DFT results

r2SCAN gives Au₃ORb₆ (R-3, No. 148) a DOS(E_F) of 0.37 per eV per atom. r2SCAN predicts that GaOSc₃ (Cmcm, No. 63) has a CIELAB lightness L* of 72, a CIELAB a* of 0.00, a CIE b* of 1 and a chroma (C*_ab) of 1.